Computed values

PBEsol run on CsIO3 in R3m, -2.4% biaxial strain in the (0001) plane (remark: without LO-TO splitting) finished: highest zone-center phonon frequency = 698 cm⁻¹
rVV10 run on HfZrPtTe6 in Cm (remark: without LO-TO splitting) finished: highest zone-center phonon frequency = 213 cm⁻¹
BEEF-vdW run on trigonal Sb2Ga2SSe5 in #164 (remark: without LO-TO splitting) finished: highest zone-center phonon frequency = 239 cm⁻¹
PBEsol run on tetragonal W-Ru-Ni compound W3Ru2Ni in #123 (remark: without LO-TO splitting) finished: highest zone-center phonon frequency = 231 cm⁻¹